DFT results

| Crystal | Symmetry | Case | expt. | Functional | Calculated energy band gap [eV] |
|---|---|---|---|---|---|
| tetragonal ScTaO<sub>4</sub> | P-4m2 | 4.5 GPa | - | GW (G0W0 from PBE) | 3.99 |
| trigonal HfSnS<sub>4</sub> | P-3m1 | +2.4% (0001) biaxial strain, out-of-plane dimension fixed | - | GW (G0W0 from PBE) | 1.87 |
| Si2P2O | Cmc21 | +1% biaxial strain in the (001) plane | - | TPSS | 1.70 |
| Ca5ZnO6 | Amm2 | - | - | DFT-HSE06 | 3.47 |
| CsRbAl2Cl6 | F-43m | - | - | LAK | 2.54 |
| face-centered cubic W | - | - | W (Im-3m): band gap = 0 eV (a metal, no gap) | vdW-DF | 0.00 |
| monoclinic CdZn<sub>2</sub>O<sub>3</sub> | Cm | uniaxial [100] strain of +1.5% | - | HSE06@PBE | 1.76 |
| La2Ti2O7 | Cmc21 | +3% biaxial strain in the (001) plane | unstrained La2Ti2O7 (monoclinic perovskite, P21): band gap = 3.8 eV | DFT-PBEsol | 2.49 |
| α-Al<sub>2</sub>O<sub>3</sub> | R-3c | - | band gap = 9.0 eV (sapphire) | HSE06@PBE | 7.69 |
| cubic YF<sub>3</sub> | Pm-3m | - | - | PBE0 | 10.07 |
| Cr3Si-type V<sub>3</sub>As | - | biaxial ε<sub>∥</sub> = +1.5%, (110) plane | unstrained V3As (A15, Pm-3n): band gap = 0 eV (a metal, no gap) | DFT-PBEsol | 0.00 |
| orthorhombic HfTa<sub>2</sub>Nb<sub>2</sub>C<sub>5</sub> | Imm2 | biaxial ε<sub>∥</sub> = +3%, (001) plane | - | DFT-r2SCAN | 0.00 |
| monoclinic CdSnGe<sub>2</sub>O<sub>4</sub> | Cm | - | - | HSE06@PBE | 1.69 |
| hexagonal RhCo | P-6m2 | biaxial ε<sub>∥</sub> = -1%, (0001) plane | - | DFT-PBEsol | 0.00 |
| monoclinic TaSi<sub>5</sub>C<sub>3</sub>Ge<sub>3</sub> | Cm | - | - | DFT (LDA) | 0.00 |
| AuInSe<sub>2</sub> | - | freestanding sheet | - | DFT-HSE06 | 0.00 |